Calculated properties

- tetragonal Nd2O2Te (#139): r²SCAN average on-site IFC (Nd) 195 N/m, average on-site IFC (O) 165 N/m, average on-site IFC (Te) 57 N/m
- monazite-type CaSO4, T/K = 600: r²SCAN κ_L along a 1.4 W m⁻¹ K⁻¹, lattice thermal conductivity along the b axis 1.3 W m⁻¹ K⁻¹, lattice thermal conductivity along the c axis 1.3 W m⁻¹ K⁻¹